DFT results

When C12H12Br2MnN4O2 (C2/c) is calculated with r²SCAN+rVV10, the formation energy is -0.16 eV per atom.
We ran r²SCAN+rVV10 on CuSH (P2₁) and found that its formation energy is -0.17 eV per atom.
We ran r²SCAN+rVV10 on C₃H₅N₂NaO₄S (P2₁/c) and found that its formation energy is -0.72 eV per atom.
We ran r2SCAN meta-GGA on Li4YbN2 (I41/amd) and found that its formation energy is -0.65 eV per atom.
We ran r²SCAN+rVV10 on C₁₆H₁₂N₂O (P1̄) and found that its formation energy is 0.09 eV per atom.
We ran r²SCAN+rVV10 on KCu₂AsBr₆ (R3̄) and found that its formation energy is -0.66 eV per atom.
We ran r2SCAN meta-GGA on ZrMoAl₆ (P4/mmm) and found that its formation energy is -0.41 eV per atom.
We ran r2SCAN meta-GGA on Ti4SiB (P4/mcc) and found that its formation energy is -0.56 eV per atom.
We ran r²SCAN+rVV10 on Rb₂CeSnS₄ (P2/m) and found that its formation energy is -1.49 eV per atom.
We ran r2SCAN meta-GGA on TaGa (Cmcm) and found that its formation energy is -0.27 eV per atom.
When Ca₃Ni₂Ge₂ (Pbcm) is calculated with r2SCAN meta-GGA, the formation energy is -0.57 eV per atom.
We ran r2SCAN meta-GGA on Pd12Ag5Au (C2/m) and found that its formation energy is -0.04 eV per atom.
When TlI-type AgCl (Cmcm) is calculated with r2SCAN meta-GGA, the formation energy is -0.61 eV per atom. As measured, AgCl (Fm-3m) has a formation enthalpy of -127 kJ/mol (298.15 K).
When Y₂Ru₂In₃ (C2/m) is calculated with r2SCAN meta-GGA, the formation energy is -0.43 eV per atom.
We ran r²SCAN+rVV10 on C₂₈H₂₆Cl₆N₄Pt (P1̄) and found that its formation energy is -0.16 eV per atom.
We ran r²SCAN+rVV10 on Hf₅P₂Te₄ (R3̄m) and found that its formation energy is -1.09 eV per atom.
We ran r²SCAN+rVV10 on K₈H₃Cl₄F (R3̄m) and found that its formation energy is -1.61 eV per atom.
When Rb₂PtAs₂S₆ (P3̄) is calculated with r²SCAN+rVV10, the formation energy is -0.68 eV per atom.
When LiAgRhCl₆ (P3̄1c) is calculated with r2SCAN meta-GGA, the formation energy is -0.99 eV per atom.
We ran r2SCAN meta-GGA on NbMn₂P₁₂ (C2/c) and found that its formation energy is -0.39 eV per atom.
When Tl₃MnSb₂Te₆ (C2/m) is calculated with r²SCAN+rVV10, the formation energy is -0.30 eV per atom.
When BaAg₆Sb₂ (P4/mmm) is calculated with r2SCAN meta-GGA, the formation energy is -0.28 eV per atom.
We ran r2SCAN meta-GGA on Nb₅Ru (Cmmm) and found that its formation energy is -0.17 eV per atom.
When SrLaZn₄ (Pmmm) is calculated with r2SCAN meta-GGA, the formation energy is -0.30 eV per atom.